First-principles data

Task: estimate the HSE06 result for Zr_Al–Y_Al in aluminium nitride (AlN) (charge 0, spin 1/2, about Cs symmetry, nucleus: N with 3 Al at 1.88 to 1.90 Å, 1 Zr at 2.15 Å and 1 Y at 2.93 Å, 2.15 Å from the atom with the most spin).
Answer: nitrogen-14 hyperfine interaction tensor eigenvalue closest to zero 3.14 MHz, ¹⁴N HFC principal value Aii (second largest in magnitude) -3.51 MHz, largest-magnitude principal component of the nitrogen-14 hyperfine interaction -3.91 MHz and core spin-polarisation contribution to the ¹⁴N Fermi contact term -1.15 MHz

Q: What does HSE06 give for V_N–Ca_Ga in gallium mononitride (GaN) (charge +1, spin 1/2, about Cs symmetry, nucleus: N with 4 Ga at 1.90 to 1.97 Å, 1.9 Å from the atom with the most spin, mean of 2 alike)?
A: The nitrogen-14 hyperfine interaction tensor eigenvalue closest to zero is 5.07 MHz, the ¹⁴N HFC principal value Aii (second largest in magnitude) is 5.14 MHz, the largest-magnitude principal component of the nitrogen-14 hyperfine interaction is 10.2 MHz and the core spin-polarisation contribution to the ¹⁴N Fermi contact term is -1.52 MHz.

Task: estimate the HSE06 result for V_B–Be_B in h-boron nitride (at the measured lattice, charge -1, spin 1/2, about C1 symmetry, nucleus: N with 3 B at 1.43 to 1.44 Å, 2.39 Å from the atom with the most spin).
Answer: nitrogen-14 hyperfine interaction tensor eigenvalue closest to zero 9.84 MHz, ¹⁴N HFC principal value Aii (second largest in magnitude) 9.89 MHz, largest-magnitude principal component of the nitrogen-14 hyperfine interaction 17.5 MHz and core spin-polarisation contribution to the ¹⁴N Fermi contact term -2.16 MHz

Q: What does HSE06 give for the Rh_i defect in β-trisilicon tetranitride in P6_3/m (charge 0, spin 1/2, about C1 symmetry, nucleus: N with 3 Si at 1.75 Å, 2.58 Å from the atom with the most spin)?
A: The nitrogen-14 hyperfine interaction tensor eigenvalue closest to zero is 5.78 MHz, the ¹⁴N HFC principal value Aii (second largest in magnitude) is 5.82 MHz, the largest-magnitude principal component of the nitrogen-14 hyperfine interaction is 10.3 MHz and the core spin-polarisation contribution to the ¹⁴N Fermi contact term is -1.12 MHz.